{"compound": "Si0.5Ge0.5(100) fully covered by OH–Si–Ge–H dimers, with the adsorbates on alternating sides of the row", "system": "etch step (*Ge)(*GeH)(*Si)Si(OH) + HCl(g) → (*Ge)(*GeH)SiCl(OH) + *SiH (HCl breaking the Si-Si back bond), attack on the 2.36 Å bond of Si, initial distances to O, Si, Ge and Ge of 1.66, 2.36, 2.40 and 2.47 Å respectively, 1.22 nm² slab cell", "method": "rev-vdW-DF2//r²SCAN+rVV10", "remark": "r2SCAN+rVV10 missed its lab check on barriers; a lower path may exist; one random arrangement of the alloy", "reaction barrier measured from the adsorbed initial state [eV]": 1.31, "saddle-point energy relative to the separated-reactant asymptote [eV]": 0.84, "energy barrier for the reverse reaction [eV]": 1.43}
{"compound": "Li interstitial inside the layer of free-standing monolayer 2H-WSe2", "method": "hybrid DFT (HSE06)", "remark": "the same atoms are lower as another defect; such sites, shapes and spins missed their lab check", "Bader charge of Li for the defect in charge state -2 [e]": 0.79}
{"compound": "tetragonal (P42/nmc) Hf0.5Zr0.5O2 with Y on 3.12% of the cation sites and Ta on 3.12% of the cation sites", "system": "stress-free, one quasi-random Hf15Zr15YTaO64 cell", "method": "r²SCAN+rVV10", "ECN of Y": 7.7, "mean bond length at Y sites [Å]": 2.295, "ECN of Hf": 6.6, "mean bond length at Hf sites [Å]": 2.140, "ECN of Zr": 6.7, "mean bond length at Zr sites [Å]": 2.152}
{"compound": "bixbyite In2O3", "space_group": "Ia-3", "system": "Co on In's site, charge +1, spin 1/2, on the In site with 6 O at a mean 2.18 Å, about S6 symmetry, nucleus: In with 6 O at 2.17 to 2.21 Å, 5.07 Å from the atom with the most spin, mean of 6 alike", "method": "DD-PBE0 on HSE06 geometries", "remark": "the isotropic part lacks core polarization", "¹¹⁵In isotropic hyperfine constant [MHz]": 2.01, "¹¹⁵In anisotropic HF coupling A_aniso (A∥ = A_iso + 2A_aniso) [MHz]": 0.13}
{"compound": "amorphous SiO2 with 4.1×10¹⁴ OH/cm²", "system": "(cyclopentadienyl)tris(dimethylamido)hafnium adsorbed on a full inhibitor layer of butyl(dimethylamino)dimethylsilane (bound by SiMe2(nBu)(NMe2) + H* → SiC6H15* + C2H7N; 2.1 per nm²), less one molecule per cell,, surface cell area 1.45 nm²", "method": "r²SCAN+rVV10", "remark": "not checked against measurements; one patch of a glass that a learned potential made; the slab has a lower form", "molecular ΔE_ads (negative for binding) [eV]": -1.05}
{"compound": "bare (101) surface of anatase TiO2", "system": "reaction SiMe3(NMe2) → SiMe3* + NMe2* (dissociative adsorption), 1.16 nm² supercell", "method": "rev-vdW-DF2//r²SCAN+rVV10", "remark": "not checked against measurements", "ΔE_ads before reaction (negative if bound) [eV]": -1.02, "energy of the product relative to the separated reactants [eV]": -1.03}
{"compound": "H loss from SiH2I2* to give SiHI2* and H* on Si-terminated C49-TiSi2(021) (a axis shortest, b axis longest)", "method": "harmonic transition-state theory on rev-vdW-DF2", "remark": "this method missed its lab check on barriers; it probably has a faster way to split; the saddle is mainly another motion than the bond's breaking; further bonds break past the saddle", "log10 of the forward rate coefficient in s⁻¹ at 200 °C": 10.9, "log10 of the forward rate coefficient in s⁻¹ at 300 °C": 11.2, "log10 of the forward rate coefficient in s⁻¹ at 400 °C": 11.3, "common logarithm of the reaction probability per molecule striking the surface from the gas at 300 °C": -1.7}
{"compound": "gaseous Ru(O)H⁺", "system": "cation of: hydridooxoruthenium", "method": "ωB97M-V//ωB97X-D3(BJ)", "remark": "a ground state's spin is unsure", "ground state multiplicity M": 3}
{"compound": "isolated neutral Co–Xe atom pair", "system": "lowest state found, E(AB) − E(A) − E(B)", "method": "scalar-relativistic MP2", "remark": "not checked against measurements; far from CCSD(T), as second order isn't enough", "pair interaction energy at an interatomic distance of 1.5 Å [eV]": 16.45, "pair interaction energy at an interatomic distance of 1.6 Å [eV]": 9.946, "pair interaction energy at an interatomic distance of 1.8 Å [eV]": 3.185}
{"compound": "amorphous phase of In-Ga-Zn-O with 1:3:2 cation stoichiometry", "system": "Ga atom (neighbours O at 1.80, 1.81, 1.89 and 1.89 Å; nearest metal Ga at 3.09 Å; 2.49 Å from the defect) at interstitial H (charge 0; as H on metal; nearest metals Zn at 1.9 Å, Zn at 2.5 Å, Ga at 2.5 Å, Zn at 2.7 Å and Ga at 3.0 Å)", "method": "DFT (r2SCAN)", "remark": "a learned potential made the glass; the structure isn't a minimum in HSE06; this form is never the stable one in HSE06", "s-orbital spin population in the atom's PAW sphere [electrons]": -0.003, "l = 1 projected spin population in the atom's PAW augmentation sphere [electrons]": -0.004, "local d spin magnetization in the PAW sphere [electrons]": 0.000}
{"compound": "amorphous gallium zinc oxide (1:5 Ga:Zn) with one O replaced by N", "system": "O site, original bond lengths 1.84 Å (Ga) and 1.96, 2.06, 2.15 Å (Zn)", "method": "HSE06 (relaxed in HSE06)", "remark": "a learned potential made the glass; not checked against measurements, and a related check on crystals missed; the RPA puts such levels lower in energy; one site in one model", "transition level ε(-1/+1) measured down from the CBM [eV]": 1.49}
{"compound": "(Mg, Si)-codoped w-AlN with Mg on 16.7% and Si on 16.7% of cation sites", "system": "single-domain (0001) epitaxial film, -1% biaxial strain, alloy modeled by one Al32Mg8Si8N48 SQS", "method": "r²SCAN+rVV10", "remark": "not checked against measurements", "C11 [GPa]": 394, "C12 [GPa]": 148, "C13 [GPa]": 107, "C33 [GPa]": 375, "C44 [GPa]": 110}
{"compound": "gaseous PtBr3", "system": "name: platinum tribromide", "method": "ωB97M-V//ωB97X-D3(BJ)", "Pt 5d component of the MO hosting the attached electron after geometry relaxation of the anion [%]": 57, "Br 4p component of the MO hosting the attached electron after geometry relaxation of the anion [%]": 43, "root-mean-square (RMS) radius of the orbital occupied by the extra electron in the geometry-optimized anion [Å]": 2.0}
{"compound": "amorphous phase of In-Ga-Zn-O with 1:4:1 cation stoichiometry", "system": "Ga atom (bonded to 5 O; 2.44 Å from the defect) at interstitial H (charge -1; as a hydroxyl; nearest metals Ga at 2.4 Å, Ga at 2.4 Å, Ga at 2.5 Å, In at 2.7 Å and In at 2.9 Å)", "method": "DFT (r2SCAN)", "remark": "such values missed their lab check; a learned potential made the glass; metals trap two of the electrons, and in HSE06 such forms are almost never as stable as charge +1; includes a lasting rearrangement of the glass", "C_Q(⁷¹Ga) [MHz]": 22.6, "EFG asymmetry parameter η": 0.76}
{"compound": "the reaction Ru(EtCp)* → Ru(cyclo[C(CHCH3)CHCHCHCH])* + H* on Ru/Si-terminated CsCl-type RuSi(110)", "method": "harmonic transition-state theory on optB88-vdW//rev-vdW-DF2", "remark": "the same calculation in rev-vdW-DF2 missed its lab check on barriers", "log10 of the forward rate coefficient in s⁻¹ at 200 °C": 2.5, "log10 of the forward rate coefficient in s⁻¹ at 300 °C": 4.3, "log10 of the forward rate coefficient in s⁻¹ at 400 °C": 5.6, "base-10 logarithm of the per-site reverse rate constant in s⁻¹ at 300 °C and unit coverages": 9.2}
{"compound": "Ru(chd)(CO)3 adsorbed on Ru(0001)", "system": "chd: 1,3-cyclohexadiene", "method": "detailed balance with unit sticking on RPBE//rev-vdW-DF2", "remark": "the same calculation in rev-vdW-DF2 missed its lab check on binding energies", "common logarithm of the desorption rate coefficient k_des in s⁻¹ at 200 °C": 8.0, "common logarithm of the desorption rate coefficient k_des in s⁻¹ at 300 °C": 10.2, "common logarithm of the desorption rate coefficient k_des in s⁻¹ at 400 °C": 11.7}
{"compound": "SiI2 adsorbed on Co/Si-terminated CoSi(100)", "method": "detailed balance with unit sticking on r²SCAN+rVV10//rev-vdW-DF2", "remark": "the same calculation in rev-vdW-DF2 missed its lab check on binding energies; some starts fell apart, so it may be short-lived; the slab's lower magnetic state isn't used", "common logarithm of the desorption rate coefficient k_des in s⁻¹ at 200 °C": -24.5, "common logarithm of the desorption rate coefficient k_des in s⁻¹ at 300 °C": -17.3, "common logarithm of the desorption rate coefficient k_des in s⁻¹ at 400 °C": -12.2}
{"compound": "bare Co(0001)", "system": "band of the scissor of CH2 bonded to C and S (one mode per cell) at the reacting site after the step EtSH → SEt* + H* (EtSH dissociates at a bond to H), 0.8 nm² cell", "method": "r²SCAN+rVV10", "remark": "not checked against measurements; the product may have lower forms", "out-of-plane IR intensity per cell [km/mol]": 0.0}
{"compound": "gaseous InMe(acac)", "system": "name: (acetylacetonato)(methyl)indium", "method": "B2GP-PLYP-D3(BJ)//ωB97X-D3(BJ)", "remark": "not checked against measurements", "first vertical ionization energy [eV]": 6.87, "adiabatic ionization energy [eV]": 5.74, "EA_v [eV]": 0.92, "EA_adiab [eV]": 1.55, "vertical electron detachment energy of the anion [eV]": 2.13}
{"compound": "initially bare Ni(100), after adsorbing 4.2 S per nm²", "system": "reaction H2S(g) → S(surface) + H2(g), 0.96 nm² cell", "method": "rev-vdW-DF2//r²SCAN+rVV10", "remark": "r2SCAN+rVV10 missed its lab check; its electronic state is in doubt", "average ΔE of reaction over the coverage range from zero to the present coverage [eV]": -2.78}
{"compound": "the gas-phase dissociation W(OH)3 → W(OH)2 + OH", "method": "ωB97M-V//ωB97X-D3(BJ)", "remark": "not checked against measurements; a ground state's spin is unsure", "bond dissociation energy at 0 K [eV]": 4.08}
{"compound": "decomposition of chemisorbed or physisorbed CH3C(CH2)N to surface-bound CH3C(CH)N and H on Al/Ni-terminated NiAl(110)", "method": "optB88-vdW//rev-vdW-DF2", "remark": "not checked against measurements", "energy of reaction with all species adsorbed separately [eV]": 0.24}
{"compound": "CH3CH* → CH3* + CH* on Si-terminated NiSi2(111)", "method": "r²SCAN+rVV10//rev-vdW-DF2", "remark": "the same calculation in rev-vdW-DF2 missed its lab check", "activation energy from the adsorbed reactant [eV]": 2.21}
{"compound": "BN", "space_group": "P63mc", "system": "inclusion of four cubically stacked layers on (0001), both faces together", "method": "LDA on r²SCAN geometries", "potential energy offset for electrons across the fault, cation-face side minus anion-face side [eV]": -0.158}